Within vdW-DF-cx, Ni3RuSiGe3 (Pm, #6) is found to have an electronic DOS in a window of about ±0.2 eV centered on the Fermi energy of 0.301 states/eV per atom.

Pd2BaAs2 (C2/m, #12) was studied in DFT-LDA, where its electronic DOS in a window of about ±0.2 eV centered on the Fermi energy equals 0.442 states/eV per atom.

Within DFT (PBE), Al4Ni3Pt (R3, #146) (remark: doubtful) is found to have an electronic DOS in a window of about ±0.2 eV centered on the Fermi energy of 0.259 states/eV per atom.

ordered Sn0.125Ge0.875 (Pmm2, #25) was studied in r2SCAN+SOC, where its electronic DOS in a window of about ±0.2 eV centered on the Fermi energy equals 0.020 states/eV per atom.

Within DFT (PBE), NiCuRu2 (Pmmm, #47) (+3% biaxial strain in the (001) plane, other dimensions held) is found to have an electronic DOS in a window of about ±0.2 eV centered on the Fermi energy of 1.345 states/eV per atom and a ⟨vF⟩ of 2.983 10⁵ m/s.

Ni3CoGe2Si2 (P4mm, #99) (+0.8% uniaxial strain along [001]) was studied in SCAN, where its electronic DOS in a window of about ±0.2 eV centered on the Fermi energy equals 0.192 states/eV per atom.

Within r2SCAN meta-GGA, Ga3InN3Sb (P3m1, #156) (-1.6% biaxial strain in the (0001) plane) is found to have an electronic DOS in a window of about ±0.2 eV centered on the Fermi energy of 0.115 states/eV per atom.

ordered Hf0.6Zr0.4N (Immm, #71) (-1.5% uniaxial strain along [010]) was studied in rev-vdW-DF2, where its electronic DOS in a window of about ±0.2 eV centered on the Fermi energy equals 0.285 states/eV per atom.

Within LAK, Al2TaZr3C2 (P3m1, #156) (+0.75% uniaxial strain along [0001]) is found to have an electronic DOS in a window of about ±0.2 eV centered on the Fermi energy of 0.334 states/eV per atom.

Within r2SCAN meta-GGA, ordered Sn0.75Ge0.25 (P-4m2, #115) (-2.4% biaxial strain in the (001) plane) is found to have an electronic DOS in a window of about ±0.2 eV centered on the Fermi energy of 0.045 states/eV per atom, a strain energy Es of 9.298 meV/atom and a mean biaxial stress (tension positive) of -2.032 GPa.

Within WC, Ga5P2Bi3 (Imm2, #44) (-3% biaxial strain in the (100) plane) (remark: doubtful: the k-mesh, or the interpolation on it, may be too coarse) is found to have an electronic DOS in a window of about ±0.2 eV centered on the Fermi energy of 0.070 states/eV per atom.

A sheet of TiVO4 (+0.8% biaxial strain in its plane) was studied in DFT (PBE), where its electronic DOS in a window of about ±0.2 eV centered on the Fermi energy equals 0.584 states/eV per atom, its DOS spin polarization near EF equals 99.94 % and its highest spin magnetic moment among all atomic sites equals 0.936 Bohr magnetons.

SnVS4 (P2/m, #10) (-1.6% uniaxial strain along [001]) was studied in PBE+D3(BJ), where its electronic DOS in a window of about ±0.2 eV centered on the Fermi energy equals 0.436 states/eV per atom, its DOS spin polarization near EF equals 62.19 %, its highest spin magnetic moment among all atomic sites equals 0.815 Bohr magnetons, its strain energy Es equals 2.079 meV/atom and its σ (uniaxial, tension positive) equals -2.049 GPa.

Au3InBi (P2/m) (-2% biaxial strain in the (001) plane) was studied in DFT (PBEsol) (remark: doubtful: the k-mesh, or the interpolation on it, may be too coarse), where its electronic DOS in a window of about ±0.2 eV centered on the Fermi energy equals 0.332 states/eV per atom.

Within DFT (PBE), orthorhombic WP2 is found to have an electronic DOS in a window of about ±0.2 eV centered on the Fermi energy of 0.175 states/eV per atom.

Within r2SCAN meta-GGA, ordered W0.625Mo0.375 (P2, #3) (at 12 GPa) is found to have an electronic DOS in a window of about ±0.2 eV centered on the Fermi energy of 0.447 states/eV per atom.

Within DFT (PBEsol), WCrO6 (Pmm2) (on the lattice of WMoO6) (remark: doubtful) is found to have an electronic DOS in a window of about ±0.2 eV centered on the Fermi energy of 0.192 states/eV per atom.

Within DFT (PBE), AlCu (R-3m, #166) is found to have an electronic DOS in a window of about ±0.2 eV centered on the Fermi energy of 0.347 states/eV per atom and a ⟨vF⟩ of 8.805 10⁵ m/s.

PtPdSi2 (P21/m) (-1% biaxial strain in the (001) plane) was studied in r2SCAN+rVV10, where its electronic DOS in a window of about ±0.2 eV centered on the Fermi energy equals 0.224 states/eV per atom.

ordered VSSe0.5Te0.5 (P3m1, #156) was studied in DFT (PBE), where its electronic DOS in a window of about ±0.2 eV centered on the Fermi energy equals 0.562 states/eV per atom, its DOS spin polarization near EF equals -57.74 % and its highest spin magnetic moment among all atomic sites equals 1.248 Bohr magnetons.

Within PBE+D3(BJ), AgAsBr4 (R-3m, #166) (remark: doubtful) is found to have an electronic DOS in a window of about ±0.2 eV centered on the Fermi energy of 0.579 states/eV per atom.

AgCuAu2 (P4/mmm) was studied in DFT (PBE), where its electronic DOS in a window of about ±0.2 eV centered on the Fermi energy equals 0.290 states/eV per atom and its ⟨vF⟩ equals 10.67 10⁵ m/s.

Within PW91, Hg2AsI (R3m, #160) is found to have an electronic DOS in a window of about ±0.2 eV centered on the Fermi energy of 0.041 states/eV per atom.

Within DFT (PBE), Al5Co2Ru3 (P2/m, #10) (+1% uniaxial strain along [100]) is found to have an electronic DOS in a window of about ±0.2 eV centered on the Fermi energy of 0.628 states/eV per atom, a strain energy Es of 0.959 meV/atom and a σ (uniaxial, tension positive) of 2.543 GPa.

Within GFN1-xTB (tight binding), ordered Ge0.125Si0.875 (R3, #146) (-3% biaxial strain in the (0001) plane) is found to have an electronic DOS in a window of about ±0.2 eV centered on the Fermi energy of 0.168 states/eV per atom, a strain energy Es of 17.04 meV/atom and a mean biaxial stress (tension positive) of -4.555 GPa.

Ni2Mn2N (Cmmm, #65) was studied in r2SCAN meta-GGA, where its electronic DOS in a window of about ±0.2 eV centered on the Fermi energy equals 0.485 states/eV per atom, its DOS spin polarization near EF equals 14.13 % and its highest spin magnetic moment among all atomic sites equals 3.416 Bohr magnetons.

TaSiC2 (P63mc, #186) (+2.25% biaxial strain in the (0001) plane) was studied in DFT (PBE), where its electronic DOS in a window of about ±0.2 eV centered on the Fermi energy equals 0.351 states/eV per atom, its strain energy Es equals 16.07 meV/atom and its mean biaxial stress (tension positive) equals 8.881 GPa.

GeC (Cm, #8) was studied in WC, where its electronic DOS in a window of about ±0.2 eV centered on the Fermi energy equals 0.155 states/eV per atom.

Within RPBE+D3, ZnGeN2 (P-6m2, #187) is found to have an electronic DOS in a window of about ±0.2 eV centered on the Fermi energy of 0.392 states/eV per atom and a ⟨vF⟩ of 3.371 10⁵ m/s.

Within r2SCAN meta-GGA, ZrN (P63/mmc, #194) (+0.8% biaxial strain in the (0001) plane) is found to have an electronic DOS in a window of about ±0.2 eV centered on the Fermi energy of 0.260 states/eV per atom, a strain energy Es of 2.680 meV/atom and a mean biaxial stress (tension positive) of 4.713 GPa.

A 2D form of NbCrSe4 (+1.2% biaxial strain in its plane) was studied in revPBE, where its electronic DOS in a window of about ±0.2 eV centered on the Fermi energy equals 0.212 states/eV per atom, its DOS spin polarization near EF equals 46.64 %, its highest spin magnetic moment among all atomic sites equals 2.910 Bohr magnetons, its strain energy Es equals 1.474 meV/atom and its mean in-plane 2D stress (positive = tensile) equals 0.620 N/m.

Co2NiSi6 (I4/mmm) (+2% uniaxial strain along [100], other dimensions held) was studied in BLYP, where its electronic DOS in a window of about ±0.2 eV centered on the Fermi energy equals 0.274 states/eV per atom.